Computed values

formula  symmetry  system  theory  remark  net p spin on the atom (in its PAW sphere) [electrons]
monoclinic hafnium dioxide  P2_1/c  Va_O-Ba_Hf complex, charge -1, spin 1/2, on the O site with 3 Hf at a mean 2.08 Å, about C1 symmetry, nucleus: O with 3 Hf at 2.06 to 2.17 Å, 3.71 Å from the atom with the most spin  hybrid DFT (HSE06)  -  0.004
monoclinic zirconium oxide  P2_1/c  Y_Zr-N_O complex, charge -1, spin 1/2, on the O site with 4 Zr at a mean 2.21 Å, about C1 symmetry, nucleus: O with 2 Zr at 2.01 to 2.10 Å and 1 Y at 2.18 Å, 2.68 Å from the atom with the most spin  hybrid DFT (HSE06)  this charge is never the stable one  0.023
beta-gallia  C2/m  Fe_Ga-Cl_O complex, charge +1, spin 5/2, on the O site with 3 Ga at a mean 1.91 Å and the Ga site with 6 O at a mean 2.00 Å, about C1 symmetry, nucleus: O with 2 Ga at 1.84 to 1.95 Å and 1 Fe at 1.95 Å, 1.95 Å from the atom with the most spin  hybrid DFT (HSE06)  -  0.118
θ-Al2O3  C2/m  Hf on Al's site next to interstitial H, charge +1, spin 1/2, on the Al site with 6 O at a mean 1.93 Å, about Cs symmetry, nucleus: O with 4 Al at 1.79 to 2.00 Å, 2.48 Å from the atom with the most spin, mean of 2 alike  hybrid DFT (HSE06)  this charge is never the stable one  0.005